orthorhombic SrLu₂O₄ (strontium lutetium oxide) [No. 62], site: Sr by an estimate of Ce³⁺'s light (r2SCAN+U ΔSCF and a learned potential's force constants) → estimated Stokes shift of Ce³⁺ 0.26 eV, estimated width of each of Ce³⁺'s two emission bands at 300 K 203 meV
rhombohedral Ag₁₄Pd₃Ca₂ [No. 166], (123̄2) surface plane by r²SCAN → surface energy 1.00 J/m2
monoclinic Hf₂₀Zn₁₉N₄₀ [No. 8] by r²SCAN → volume 12.2 Å³/atom
trigonal Bi₂LaCa₂OSe₅ [No. 156] by r2SCAN+rVV10 → formation energy -1.65 eV/atom
r-boron nitride [No. 160], (011̄8) surface plane by r²SCAN (remark: may be polar) → surface energy 3.03 J/m2
monoclinic CrGa₂₀Y₁₁O₄₈ [No. 5] by r2SCANh → formation energy -2.77 eV/atom
monoclinic MgCaSrLi₂SiN₄ [No. 11], (100) surface plane by r²SCAN → surface energy 0.92 J/m2
Co2Sb3As3 [R-3] by r2SCAN+rVV10 → density 7.39 g/cm³, energy above competing phases 17 meV/atom, cohesive energy 3.66 eV/atom
cubic TaCu₃Te₂Se₂ [No. 216] by r2SCAN+rVV10 → shear modulus 26 GPa, Young's modulus 64 GPa
orthorhombic Ni₂Zr₃Si₃ [No. 63] by r²SCAN → magnetic moment 0.00 μB/atom
orthorhombic Na₂FeO₄ (sodium ferrate(VI)) [No. 63] by r2SCAN+U+rVV10 → density 3.00 g/cm³, energy above competing phases 143 meV/atom
InClF2 [P3221] by HSE06 → computed band gap 4.14 eV
triclinic RbGa₄O₄H₃F₈ [No. 1], non-spin-polarized by r²SCAN → volume 13.1 Å³/atom
NbNiAl [F-43m] by r²SCAN → computed least direct gap 0.11 eV
bixbyite scandium(III) oxide, point defect Fᵢ by r2SCAN, against HSE06's band edges → defect's donor level, below the conduction-band bottom 4.39 eV, defect's acceptor level, above the valence-band top 1.31 eV
monoclinic Re₃Nb₂Ta [No. 6], (001) surface plane by r²SCAN → surface energy 3.18 J/m2